Computed values

crystal, symmetry, theory, formation energy from the elements [eV atom⁻¹]
orthorhombic Pb₂LaNbS₆, Pmm2, GGA-PBEsol, -0.89
LaScTa2O8, I-4, r2SCAN meta-GGA, -3.44